{"formula": "MgS2", "sg": "Pa-3", "case": "-1% biaxial strain in the (001) plane", "xc": "r²SCAN0", "theoretical smallest valence-to-conduction band gap at the same k-point [eV]": 4.686}
{"formula": "MgHgZn2Te4", "sg": "I-4", "xc": "DFT-HSE06", "atomic volume [Å^3/atom]": 31.6}
{"formula": "KPN2", "sg": "Fd-3m", "xc": "DFT-r2SCAN", "polycrystalline Poisson's ratio ν (Hill average)": 0.239, "longitudinal sound velocity vl (polycrystalline) [km/s]": 10.36, "transverse elastic wave velocity in the polycrystal [km/s]": 6.066, "Debye temperature derived from elastic moduli [K]": 858.9}
{"formula": "KCuTe", "sg": "Cmcm", "xc": "r²SCAN+D3(BJ)-ATM", "frequency of the lowest Γ-point optical mode (negative values denote imaginary frequencies) [cm⁻¹]": 13.40, "⟨ε∞⟩": 3.990, "n∞ (orientational average)": 1.997}